First-principles data

the study of adsorption in BEEF-vdW (on RPBE's structures) run on orthorhombic NiP (Pbca), (1 0 0) surface, slab: large finished: BEEF-vdW error estimate for E_ads(H) = 0.07 eV, BEEF-vdW error estimate for E_ads(S) = 0.38 eV, BEEF-vdW error estimate for the adsorption energy of hydrogen relative to that of sulfur = 0.35 eV
the study of adsorption in BEEF-vdW (on RPBE's structures) run on tetragonal Sc2ZrRu2CuAg (I4mm), (0 0 1) surface, slab: large finished: BEEF-vdW error estimate for E_ads(H) = 0.14 eV, BEEF-vdW ensemble standard deviation of the CO adsorption energy = 0.30 eV, BEEF-vdW ensemble spread of the difference between the H* and CO* binding energies = 0.28 eV
the study of adsorption in BEEF-vdW (on RPBE's structures) run on cubic Co3Ga7 (Im-3m), (1 1 1) surface finished: BEEF-vdW error estimate for E_ads(H) = 0.09 eV, BEEF-vdW error estimate for E_ads(S) = 0.12 eV, BEEF-vdW error estimate for the adsorption energy of hydrogen relative to that of sulfur = 0.17 eV
the study of adsorption in BEEF-vdW (on RPBE's structures) run on rhombohedral TiTaC2 (R-3m), (10-14) surface, slab: large finished: BEEF-vdW error estimate for E_ads(H) = 0.10 eV